[DFT (r2SCAN)] Pb3CdSe2Te2 (R-3m): calculated density = 7.872 g/cm3, nearest-neighbor distance averaged over all atoms = 3.084 Å, lattice parameter along the a axis = 4.405 Å, cell parameter along the c axis = 43.20 Å, average distance from the Cd site to its 6 nearest neighbors = 2.938 Å
[hybrid DFT (HSE06)] Na2CdSiSeS3 (Cmc21): calculated density = 3.418 g/cm3, nearest-neighbor distance averaged over all atoms = 2.418 Å, lattice parameter along the a axis = 10.26 Å, unit-cell parameter b = 10.53 Å, cell parameter along the c axis = 6.507 Å
[DFT (r2SCAN)] Mg2Ge2As3P (C2): calculated density = 3.899 g/cm3, nearest-neighbor distance averaged over all atoms = 2.427 Å, lattice parameter along the a axis = 12.42 Å, unit-cell parameter b = 5.927 Å, cell parameter along the c axis = 5.885 Å, angle between the a and c axes of the conventional cell = 117.8 degrees
[DFT (r2SCAN)] Al4N3As (Cm): calculated density = 3.592 g/cm3, nearest-neighbor distance averaged over all atoms = 1.969 Å, lattice parameter along the a axis = 12.17 Å, unit-cell parameter b = 3.327 Å, cell parameter along the c axis = 5.755 Å, angle between the a and c axes of the conventional cell = 116.8 degrees
[DFT (r2SCAN)] SrCd2Sn2 (P21/m): calculated density = 6.463 g/cm3, nearest-neighbor distance averaged over all atoms = 2.982 Å, lattice parameter along the a axis = 4.871 Å, unit-cell parameter b = 4.773 Å, cell parameter along the c axis = 12.16 Å, angle between the a and c axes of the conventional cell = 91.28 degrees
[DFT (PBEsol)] SrCa2In2As4 (P-1), P-1 order: calculated density = 4.655 g/cm3, nearest-neighbor distance averaged over all atoms = 2.725 Å, lattice parameter along the a axis = 7.363 Å, unit-cell parameter b = 8.472 Å, cell parameter along the c axis = 8.587 Å
[DFT (r2SCAN)] PtTi7 (Fm-3m): calculated density = 6.575 g/cm3, nearest-neighbor distance averaged over all atoms = 2.871 Å, lattice parameter along the a axis = 8.121 Å, average distance from the Pt site to its 12 nearest neighbors = 2.871 Å
[DFT (PBEsol)] Fe2AgGa3 (P4/mmm): calculated density = 9.042 g/cm3, nearest-neighbor distance averaged over all atoms = 2.515 Å, lattice parameter along the a axis = 2.834 Å, cell parameter along the c axis = 9.805 Å, first-shell ⟨d⟩ at the Ga site = 2.566 Å